{"formula": "ZrSn4S7Se3", "sg": "P3m1", "case": "As substituting for Se (site 1 of 3), 1 in 9", "xc": "HSE06+D3(BJ)", "calculated HOMO-LUMO energy gap ΔEHL [eV]": 0.000}
{"formula": "B1 Mg3 N3", "sg": "No. 176", "case": "neutral B_N, 28 atoms per supercell", "xc": "HSE06", "average outward displacement of the defect's nearest neighbors [Å]": 0.131, "greatest distance moved by any host atom [Å]": 0.185}
{"formula": "Mo1 Nb1 S8 Ta1 Zr1", "sg": "No. 25", "xc": "r2SCAN+D3(BJ)", "average distance from Nb to its 6 nearest neighbors [Å]": 2.474}
{"formula": "indium gallium aluminum nitride InGa3Al3N7", "sg": "No. 8", "xc": "PET-OMAD-S (machine-learned potential)", "Voigt–Reuss–Hill shear modulus [GPa]": 93.77, "VRH-averaged elastic modulus E [GPa]": 239.3, "max. Γ phonon freq. (computed cell) [cm-1]": 760.0, "energy of mixing ΔE_mix (reference states: In4Al3N7 and Ga4Al3N7, both in space group Imm2) [meV/atom]": 11.55, "Poisson's ratio (Voigt–Reuss–Hill average)": 0.276, "empirically predicted hardness HV [GPa]": 14.16}